Formula  Space group  Case  Theory  ε_misfit on Si(111) (best simple lattice match) [%]  MCIA on the silicon (111) substrate for mismatch up to 2% [Å²]
tantalum molybdenum boride (TaMoB2)  Amm2  substrate: Si(111)  r²SCAN  22.1  180